ordered Zr0.25Ti0.75FeH (Fmm2, no. 42) | r2SCAN+rVV10 (remark: doubtful: the cells may be in different spin or electronic states, so their differences needn't come from the stated change) | density of states within about 0.4 eV of the Fermi level: 0.554 states/eV per atom | energy of mixing from TiFeH and ZrFeH in the Pmma structure: 53.70 meV/atom
TiNb2Mo4Al (R-3m, no. 166), neutral antisite Al on the Mo sublattice (Al_Mo) (14-fold site), supercell of 32 atoms | DFT-LDA | density of states within about 0.4 eV of the Fermi level: 0.988 states/eV per atom